DFT results

Q: What does r2SCAN give for Sr3Sc2IrO9 (P-3m1)?
A: The maximum spin moment within an atomic sphere is 1.12 μB.

Task: estimate the r2SCAN result for tetragonal Rh3NiSr2Sb4 (P-4m2, #115).
Answer: abs(C_Q) for Ni 1.33 MHz and frequency of the uppermost Ni NQR line 0.665 MHz